V2NbMoO8 (#65) (uniaxially strained by +1.6% along [001]) was studied in PBEsol, where its electronic DOS in a window of about ±0.4 eV centered on the Fermi energy equals 0.527 states/eV per atom, its spin polarisation of the electronic states near the Fermi level equals 47.22 %, its maximum atom-resolved spin moment equals 1.340 μ_B, its strain energy per atom equals 2.034 meV per atom and its uniaxial tensile stress (negative in compression) equals 3.913 GPa.

Ta5Ge3 (I4/mcm) (-0.5% biaxial strain in the (001) plane) was studied in PBE, where its electronic DOS in a window of about ±0.4 eV centered on the Fermi energy equals 0.383 states/eV per atom, its strain energy per atom equals 1.028 meV per atom and its average in-plane stress (tensile positive) equals -1.884 GPa.